We ran DFT (PBEsol) on CsOsF6 [R-3] and found that its lowest optical phonon at the zone centre (negative if imaginary) is 43.88 cm⁻¹.
We ran r2SCAN meta-GGA on Cd2Cu [I4/mmm, no. 139] and found that its lowest optical phonon at the zone centre (negative if imaginary) is 81.30 cm⁻¹.
We ran GFN1-xTB (tight binding) on TiSi4C5 [I-4m2] and found that its lowest optical phonon at the zone centre (negative if imaginary) is 137.0 cm⁻¹.
We ran HSE06 hybrid DFT on BaSrCu [I4mm] and found that its lowest optical phonon at the zone centre (negative if imaginary) is 50.31 cm⁻¹.